## Cr-Ir compound CrIr2 (Cmcm), (001) surface plane, film thickness 10.6 Å
SCAN+rVV10 results
density of states within about 0.2 eV of the Fermi energy: 0.997 states/eV per atom

## manganese aluminum boride (MnAlB) (C2/m), (010) surface plane, film thickness 4.4 Å
r2SCAN+rVV10 results
density of states within about 0.2 eV of the Fermi energy: 0.393 states/eV per atom
degree of spin polarisation around EF: -6.13 %
highest spin magnetic moment among all atomic sites: 2.761 μ_B

## Ta-Mo compound TaMo (C2/m), (100) surface plane, film thickness 15.9 Å
EAM (force field) results
surface energy γ: 2.55 J/m2

## MnPt7Ge2 (I4/mmm)
HSE06 results
remark: doubtful: it includes the strain energy of another functional's geometry
ΔEf: -0.58 eV atom⁻¹